First-principles data

compound; symmetry; functional; other spins edge below the valence band top [eV]; other spins edge above the conduction band bottom [eV]
Mn₂VO₄; P1; r2SCAN+U; 1.18; 0.94
Sr₂Co(PO₄)₂; P2₁/c; r2SCAN+U; 0.02; 0.01
RbAg₂TiF₈; P1̄; DFT-r2SCAN; 0.24; 2.27
Na₆RhF₁₂; P1̄; DFT-r2SCAN; 0.18; 2.36
Cs2AmO2F4; C2/m; DFT-r2SCAN; 0.58; 0.91
Eu₃InO₆; Cmc2₁; DFT-r2SCAN; 0.99; 2.03
EuBi3V4O16; P-4m2; DFT-r2SCAN; 0.06; 2.79
La₂MgNbO₆; P2₁/c; DFT-r2SCAN; 3.67; 0.23
Na₄PuMo₄O₁₆; I4₁/a; r2SCAN+U; 0.18; 0.93
K₂PbPuCl₈; P2/m; r2SCAN+U; 0.05; 1.08
Eu₃BiHf₄O₁₄; R3̄m; DFT-r2SCAN; 0.33; 3.38
CsPuVSe₄; P2₁/m; r2SCAN+rVV10; 1.16; 0.93
Na₂SrNpF₈; I4̄m2; r2SCAN+U; 1.95; 1.00
GdGaF₆; R3̄; DFT-r2SCAN; 0.48; 0.78
rubidium vanadyl phosphate (RbVO(PO₄)); P2₁2₁2₁; r2SCAN+U; 1.78; 0.67
Fe₃TiSb₂(PO₄)₆; P1; r2SCAN+U; 1.74; 0.02
manganoblödite (Na₂Mn(SO₄)₂·4H₂O); -; r2SCAN+U; 1.33; 0.18
schneiderhöhnite (Fe₄As₅O₁₃); -; r2SCAN+U; 0.58; 0.20
SrPdNpO₆; P3̄1c; DFT-r2SCAN; 0.15; 0.05
CaCr₃O(PO₄)₃; P2₁/m; r2SCAN+U; 0.57; 0.00
Tl₃Np₃ZrS₈; R3̄m; r2SCAN+rVV10; 1.47; 0.35
KPuBr₅; C2/c; r2SCAN+U; 0.16; 1.19
EuCrF₆; Fm3̄m; r2SCAN+U; 2.20; 3.82
BaV(SO₄)₂; R3̄; r2SCAN+U; 3.18; 0.23
CrN₆H₁₈I₇; C2/m; r2SCAN+U+rVV10; 0.00; 0.01
C₁₀H₁₀Cl₁₀Cu₃N₂; P1̄; r2SCAN+rVV10; 0.02; 0.21
Ba₂YbTaO₆; Fm3̄m; DFT-r2SCAN; 0.44; 2.57
Ba₂GdPaO₆; C2/m; DFT-r2SCAN; 0.27; 0.01
Ag(AsF₆)₂; P1̄; r2SCAN+rVV10; 0.18; 3.82
MnVCl₆; P1; r2SCAN+U+rVV10; 1.04; 2.07
InCrAsO₆; P4₂nm; r2SCAN+U; 0.17; 1.85
Cs₂NpF₇; C2/c; r2SCAN+U; 1.12; 0.84